Calculated properties

When a thin (100)-oriented layer of CuGa$_{2}$AsTe$_{2}$ (about 10 Å thick (on the ordered crystal's own axes), with P for the outermost As) is calculated with HISS, the electron affinity (EA) is 4.04 eV.